Computed values

r2SCAN run on amorphous oxide with a metal composition of In:Ga:Zn = 10:1:1, Ga atom (bonded to 4 O; 3.58 Å from the defect) at an O vacancy holding one H (charge +1; as H on metal; the missing O was bonded to 3 In; nearest metals In at 1.8 Å, In at 2.2 Å, In at 2.3 Å, In at 3.2 Å and In at 3.6 Å) (remark: such values missed their lab check; a learned potential made the glass; the sign means little, as η is near 1) finished: ⁷¹Ga quadrupolar coupling constant C_Q = 12.9 MHz, asymmetry parameter η of the electric field gradient tensor = 0.93
LAK on r2SCAN geometries run on amorphous Ga-Zn oxide (Ga:Zn = 5:1), Ga atom (bonded to 4 O; 3.32 Å from the defect) at interstitial H (charge +1; as a hydroxyl; nearest metals Ga at 2.4 Å, Zn at 2.4 Å, Ga at 2.6 Å, Ga at 3.1 Å and Ga at 3.2 Å) (remark: such values missed their lab check; a learned potential made the glass) finished: ⁷¹Ga quadrupolar coupling constant C_Q = -17.6 MHz
r2SCAN run on amorphous oxide with a metal composition of In:Ga:Zn = 2:1:1, Ga atom (bonded to 4 O; 3.76 Å from the defect) at interstitial H (charge -1; as H on metal; nearest metals Zn at 1.5 Å, Ga at 2.1 Å, In at 2.6 Å, In at 3.2 Å and Ga at 3.5 Å) (remark: such values missed their lab check; a learned potential made the glass; usually not the lowest form at this charge) finished: ⁷¹Ga quadrupolar coupling constant C_Q = 18.7 MHz, asymmetry parameter η of the electric field gradient tensor = 0.35
LAK on r2SCAN geometries run on amorphous oxide with a metal composition of In:Ga:Zn = 4:1:1, Ga atom (bonded to 5 O at 1.83 to 2.08 Å), quenched sample no. 3, free of defects (remark: such values missed their lab check; a learned potential made the glass) finished: ⁷¹Ga quadrupolar coupling constant C_Q = 13.1 MHz
r2SCAN run on melt-quenched amorphous InGaZnO4 (quench rate 270 K/ps), Ga atom (bonded to 4 O; 3.50 Å from the defect) at interstitial H (charge -1; as a hydroxyl; nearest metals In at 2.5 Å, In at 2.5 Å, In at 2.8 Å, Zn at 2.8 Å and In at 3.0 Å) (remark: such values missed their lab check; a learned potential made the glass; metals trap two of the electrons, and in HSE06 such forms are almost never as stable as charge +1) finished: ⁷¹Ga quadrupolar coupling constant C_Q = 27.6 MHz, asymmetry parameter η of the electric field gradient tensor = 0.43
r2SCAN run on amorphous In-Ga-Zn oxide (In:Ga:Zn = 1:1:2), Ga atom (bonded to 4 O; to 5 O without the defect; 3.62 Å from the defect) at interstitial H (charge +1; as a hydroxyl; nearest metals Ga at 2.3 Å, Zn at 2.4 Å, Ga at 2.7 Å, Zn at 2.9 Å and Ga at 3.6 Å) (remark: such values missed their lab check; a learned potential made the glass) finished: ⁷¹Ga quadrupolar coupling constant C_Q = -13.3 MHz, asymmetry parameter η of the electric field gradient tensor = 0.61
LAK on r2SCAN geometries run on amorphous In-Ga-Zn oxide (In:Ga:Zn = 1:3:6), Ga atom (bonded to 5 O at 1.87 to 2.06 Å), defect-free, quenched sample 4 (remark: such values missed their lab check; a learned potential made the glass) finished: ⁷¹Ga quadrupolar coupling constant C_Q = 15.5 MHz
LAK on r2SCAN geometries run on amorphous In-Ga-Zn oxide (In:Ga:Zn = 5:1:6), Ga atom (bonded to 5 O at 1.81 to 2.09 Å), defect-free, quenched sample 4 (remark: such values missed their lab check; a learned potential made the glass) finished: ⁷¹Ga quadrupolar coupling constant C_Q = 10.6 MHz
r2SCAN run on amorphous indium gallium oxide with an atomic In:Ga ratio of 1:5, Ga atom (bonded to 4 O at 1.84 to 1.87 Å), quenched sample no. 2, free of defects (remark: such values missed their lab check; a learned potential made the glass) finished: ⁷¹Ga quadrupolar coupling constant C_Q = -6.0 MHz, asymmetry parameter η of the electric field gradient tensor = 0.41
LAK on r2SCAN geometries run on amorphous oxide with a metal composition of In:Ga:Zn = 1:2:1, Ga atom (bonded to 4 O; to 5 O without the defect; 2.49 Å from the defect) at an O vacancy (charge 0; the missing O was bonded to 1 In, 2 Ga and 1 Zn; nearest metals Ga at 1.6 Å, In at 1.7 Å, Ga at 2.5 Å, Zn at 2.6 Å and In at 3.8 Å) (remark: such values missed their lab check; a learned potential made the glass) finished: ⁷¹Ga quadrupolar coupling constant C_Q = -23.2 MHz
HSE06 on r2SCAN geometries run on amorphous oxide with a metal composition of In:Ga:Zn = 2:2:1, Ga atom (bonded to 4 O at 1.80 to 1.84 Å), quenched sample no. 4, free of defects (remark: such values missed their lab check; a learned potential made the glass) finished: ⁷¹Ga quadrupolar coupling constant C_Q = 13.9 MHz
LAK on r2SCAN geometries run on amorphous oxide with a metal composition of In:Ga:Zn = 2:1:2, Ga atom (bonded to 4 O; to 5 O without the defect; 3.23 Å from the defect) at an O vacancy holding two H (charge 0; as two H on metals; the missing O was bonded to 1 In, 1 Ga and 2 Zn; nearest metals Zn at 2.0 Å, Zn at 2.0 Å, Ga at 2.5 Å, In at 2.8 Å and Zn at 3.1 Å) (remark: such values missed their lab check; a learned potential made the glass; includes a lasting rearrangement of the glass) finished: ⁷¹Ga quadrupolar coupling constant C_Q = 21.9 MHz
LAK on r2SCAN geometries run on amorphous oxide with a metal composition of In:Ga:Zn = 2:3:1, Ga atom (bonded to 5 O; 3.30 Å from the defect) at interstitial H (charge -1; as a hydroxyl; nearest metals Zn at 2.5 Å, Ga at 2.6 Å, In at 2.8 Å, In at 2.9 Å and In at 3.0 Å) (remark: such values missed their lab check; a learned potential made the glass; metals trap two of the electrons, and in HSE06 such forms are almost never as stable as charge +1; includes a lasting rearrangement of the glass) finished: ⁷¹Ga quadrupolar coupling constant C_Q = 17.2 MHz
HSE06 on r2SCAN geometries run on amorphous gallium zinc oxide with an atomic Ga:Zn ratio of 2:1, Ga atom (bonded to 4 O at 1.83 to 1.90 Å) (the 3rd highest in coupling of 3 such), quenched sample no. 1, free of defects (remark: such values missed their lab check; a learned potential made the glass) finished: ⁷¹Ga quadrupolar coupling constant C_Q = -20.8 MHz
HSE06 on r2SCAN geometries run on amorphous indium gallium oxide with an atomic In:Ga ratio of 2:1, Ga atom (bonded to 4 O; 2.93 Å from the defect) at interstitial H (charge -1; as H on metal; nearest metals In at 1.9 Å, Ga at 2.4 Å, In at 2.6 Å, Ga at 2.9 Å and In at 3.0 Å) (remark: such values missed their lab check; a learned potential made the glass; usually not the lowest form at this charge) finished: ⁷¹Ga quadrupolar coupling constant C_Q = 14.6 MHz
r2SCAN run on amorphous gallium zinc oxide with an atomic Ga:Zn ratio of 1:2, Ga atom (bonded to 4 O; 3.08 Å from the defect) at interstitial H (charge -1; as H on metal; nearest metals Zn at 1.6 Å, Zn at 1.8 Å, Ga at 2.8 Å, Ga at 2.9 Å and Ga at 3.1 Å) (remark: such values missed their lab check; a learned potential made the glass; usually not the lowest form at this charge) finished: ⁷¹Ga quadrupolar coupling constant C_Q = -13.9 MHz, asymmetry parameter η of the electric field gradient tensor = 0.56
LAK on r2SCAN geometries run on amorphous In-Ga oxide (In:Ga = 1:1), Ga atom (bonded to 4 O at 1.81 to 1.87 Å), defect-free, quenched sample 1 (remark: such values missed their lab check; a learned potential made the glass) finished: ⁷¹Ga quadrupolar coupling constant C_Q = 12.4 MHz
LAK on r2SCAN geometries run on amorphous gallium zinc oxide with an atomic Ga:Zn ratio of 1:1, Ga atom (bonded to 4 O at 1.80 to 1.92 Å), quenched sample no. 2, free of defects (remark: such values missed their lab check; a learned potential made the glass) finished: ⁷¹Ga quadrupolar coupling constant C_Q = -12.4 MHz
r2SCAN run on amorphous In-Ga-Zn oxide (In:Ga:Zn = 1:1:4), Ga atom (bonded to 4 O; 3.12 Å from the defect) at interstitial H (charge +1; as a hydroxyl; nearest metals Ga at 2.4 Å, Zn at 2.6 Å, In at 2.6 Å, Ga at 3.1 Å and Ga at 3.5 Å) (remark: such values missed their lab check; a learned potential made the glass) finished: ⁷¹Ga quadrupolar coupling constant C_Q = 13.8 MHz, asymmetry parameter η of the electric field gradient tensor = 0.41
LAK on r2SCAN geometries run on amorphous oxide with a metal composition of In:Ga:Zn = 1:3:2, Ga atom (bonded to 5 O; 2.54 Å from the defect) at an O vacancy holding two H (charge +2; as one H on metal and a hydroxyl; the missing O was bonded to 1 Ga and 3 Zn; nearest metals Ga at 1.7 Å, Zn at 2.1 Å, Zn at 2.2 Å, Zn at 2.7 Å and Ga at 3.0 Å) (remark: such values missed their lab check; a learned potential made the glass; includes a lasting rearrangement of the glass) finished: ⁷¹Ga quadrupolar coupling constant C_Q = 19.0 MHz